Calculated properties

Crystal, Symmetry, Case, Theory, Remark, Result
TaPt2S3Se3, Cm, -, r2SCAN+D3(BJ), -, density of states within about 0.4 eV of the Fermi level 0.414 states/eV per atom
Ta3AlC2 MAX phase, -, -, SCAN, -, density of states within about 0.4 eV of the Fermi level 0.176 states/eV per atom
V3Zn6Al2Ga, C2/m, "biaxially strained by -2.25% in the (001) plane, cell otherwise fixed", r2SCAN+SOC, -, "density of states within about 0.4 eV of the Fermi level 0.312 states/eV per atom; energy relative to the unstrained cell 15.35 meV/atom; mean in-plane stress, positive in tension -8.510 GPa"
Rb2In2PbSn, P4mm, -, r2SCAN+rVV10, doubtful, density of states within about 0.4 eV of the Fermi level 0.224 states/eV per atom
Sc2AsSe, C2/m, -, DFT-PBEsol, -, density of states within about 0.4 eV of the Fermi level 0.402 states/eV per atom
Nb3V2Cr, P2/m, -, hybrid DFT (HSE06), -, density of states within about 0.4 eV of the Fermi level 0.874 states/eV per atom
Fe2RhAu, C2/m, -, DFT (r2SCAN), -, density of states within about 0.4 eV of the Fermi level 0.640 states/eV per atom; spin polarisation near the Fermi level -59.21 %; largest spin moment on one atom 3.269 μB
YCu, Pm-3m, -, r2SCAN+rVV10, -, density of states within about 0.4 eV of the Fermi level 0.605 states/eV per atom
BaSr2ZrAl2O9, P-3m1, "(0001) biaxial strain, ε = -1%", hybrid DFT (HSE06), -, "density of states within about 0.4 eV of the Fermi level 0.457 states/eV per atom; energy relative to the unstrained cell 2.376 meV/atom; mean in-plane stress, positive in tension -3.227 GPa"
TaNiCo4, F-43m, -, hybrid DFT (HSE06), -, density of states within about 0.4 eV of the Fermi level 0.580 states/eV per atom; spin polarisation near the Fermi level -47.81 %; largest spin moment on one atom 2.098 μB
Sr4Au4BiSb3, P-43m, -, DFT (r2SCAN), -, density of states within about 0.4 eV of the Fermi level 0.089 states/eV per atom
NbSSe, P3m1, -, LDA (VWN), -, density of states within about 0.4 eV of the Fermi level 0.728 states/eV per atom
SrNiGe3, Fmm2, -, DFT (LDA), -, density of states within about 0.4 eV of the Fermi level 0.341 states/eV per atom
Ta4W4TiRu, P-1, -, MS-PBEl, -, density of states within about 0.4 eV of the Fermi level 0.645 states/eV per atom
PbGe5C2, Pmm2, -, GFN1-xTB (tight binding), -, density of states within about 0.4 eV of the Fermi level 0.066 states/eV per atom; highest zone-centre vibration of the computed cell 559.5 cm⁻¹
312 MAX phase Ti3C2Ge, -, -, DFT (r2SCAN), -, density of states within about 0.4 eV of the Fermi level 0.308 states/eV per atom
W2Mo2Si7Ge, I4mm, at a pressure of 4.5 GPa, optB88-vdW, -, density of states within about 0.4 eV of the Fermi level 0.145 states/eV per atom
Ta2VFeCo2, C2/m, -, hybrid DFT (HSE06), -, density of states within about 0.4 eV of the Fermi level 0.725 states/eV per atom; shear modulus (Hill average) 96.69 GPa; Young's modulus (Hill average) 258.3 GPa; highest zone-centre vibration of the computed cell 364.6 cm⁻¹; Poisson's ratio (Hill average) 0.336; longitudinal speed of sound in a polycrystal 5.560 km/s
Lu10CuAu, I4/mmm, -, DFT (r2SCAN), -, density of states within about 0.4 eV of the Fermi level 1.204 states/eV per atom
In5GaS8, I-4, -2% strain applied along the [110] axis, DFT (r2SCAN), doubtful: the cell's symmetry or starting geometry may have kept it from a lower structure, "density of states within about 0.4 eV of the Fermi level 0.218 states/eV per atom; energy relative to the unstrained cell 2.808 meV/atom; uniaxial stress, positive in tension -0.205 GPa"
MnIr3, P4/mmm, -, DFT (LDA), not the ground state, density of states within about 0.4 eV of the Fermi level 1.050 states/eV per atom; largest spin moment on one atom 1.835 μB
Hf2ZrCN2, Fmmm, -, optB86b-vdW, -, density of states within about 0.4 eV of the Fermi level 0.234 states/eV per atom
TaNbNi, Cmmm, -, hybrid DFT (HSE06), -, density of states within about 0.4 eV of the Fermi level 0.649 states/eV per atom; highest zone-centre vibration of the computed cell 246.2 cm⁻¹; energy of mixing from Ta2Ni and Nb2Ni in the Fmmm structure -1.344 meV/atom
Pt3Ag, Cmmm, -, r2SCAN+D3(BJ)-ATM, -, density of states within about 0.4 eV of the Fermi level 0.814 states/eV per atom